First-principles data

Task: estimate the SevenNet-0 (machine-learned potential) result for rhombohedral GaAlN2 (space group R3m, rhombohedral) (+6.75% [11-20]/[1-100] shear strain) (remark: without LO-TO splitting).
Answer: top zone-centre optical mode 676 cm^-1

Q: What does PET-OMAD-S (machine-learned potential) give for trigonal ScGa2Al3N6 (space group P3m1, trigonal)?
A: The lowest optical-branch frequency at the BZ center (negative for an imaginary mode) is 70.10 cm^-1.

Q: What does HSE06@PBE give for β-yttrium disilicate (under uniaxial strain of +1.6% in the [001] direction)?
A: The theoretical energy band gap is 6.61 eV.

Q: What does r2SCAN give for HgInGaTe4 (space group I-4) (+2.25% biaxial strain in the (001) plane)?
A: The cell volume per atom is 35.5 Å³ per atom.

Task: estimate the PET-MAD-S 1.6 (machine-learned potential) result for monoclinic Pb2ZrGeN4 (space group Cm, monoclinic) (-2% isotropic strain within the (100) plane).
Answer: strain-induced change in total energy 5.891 meV per atom and average in-plane stress (tensile positive) -2.939 GPa

Q: What does PBE+D3 give for rhombohedral Al2NP (space group R3m, rhombohedral)?
A: The enthalpy of formation is -0.77 eV atom⁻¹.

Task: estimate the HSE03 result for trigonal SnGe (space group P3m1, trigonal) (-2% isotropic strain within the (0001) plane).
Answer: theoretical energy band gap 0.00 eV

Task: estimate the GW (G₀W₀@PBE) result for monoclinic Li2ScSbS4 (space group C2/m, monoclinic).
Answer: theoretical smallest valence-to-conduction band gap at the same k-point 2.667 eV

Task: estimate the revPBE result for TaW2N3 (space group Amm2) (+3% biaxial strain in the (100) plane).
Answer: electronic DOS in a window of about ±0.2 eV centered on the Fermi energy 0.488 states/eV per atom

Q: What does r2SCAN give for monoclinic ZrSn2PtTe8 (space group C2/m, monoclinic)?
A: The density ρ is 6.563 g cm⁻³, the mean distance to the closest neighbouring atom is 2.807 Å, the unit cell dimension a is 14.20 Å, the lattice constant b is 8.377 Å, the unit cell dimension c is 7.850 Å and the conventional unit cell angle β is 123.1 °.

Q: What does PBEsol give for a 2D sheet of In2Ga2SSe3 (isotropic in-plane strain of -0.75%)?
A: The theoretical energy band gap is 1.87 eV.

Q: What does PBEsol give for tetragonal La2CH2 (space group I-4m2, tetragonal)?
A: The enthalpy of formation is -0.10 eV atom⁻¹.